{"compound": "rhombohedral LaPdGaSn", "space_group": "#160", "system": "on the lattice of LaPdGaAl", "method": "LDA", "density of states within about 0.2 eV of the Fermi level [states/eV per atom]": 0.521, "mean Fermi velocity [10⁵ m/s]": 4.973}
{"compound": "Au5Ag", "space_group": "P-62m", "system": "+0.75% shear strain between [0001] and [11-20]", "method": "r2SCAN", "density of states within about 0.2 eV of the Fermi level [states/eV per atom]": 0.268, "energy relative to the unstrained cell [meV/atom]": 0.068, "shear stress [GPa]": 0.153}
{"compound": "tetragonal Y₂NiAuC", "space_group": "#123", "system": "on the lattice of Y2NiCuC", "method": "r2SCAN+rVV10", "density of states within about 0.2 eV of the Fermi level [states/eV per atom]": 0.589, "largest spin moment on one atom [μB]": 0.000}
{"compound": "rhombohedral GaZn₂Ge", "space_group": "#160", "method": "HISS", "density of states within about 0.2 eV of the Fermi level [states/eV per atom]": 0.310, "mean Fermi velocity [10⁵ m/s]": 12.84}